At the DFT (r2SCAN) level, a Sr–vacancy defect pair (Sr_La–V_O) in rhombohedral perovskite lanthanum aluminate (charge +1) (remark: such values missed their lab check, which had only other elements) shows an initial-state Al 2p core-level shift (CLS) in binding energy vs. pristine bulk, mean over 2 atoms 2.6 Å from the defect centre of 0.19 eV.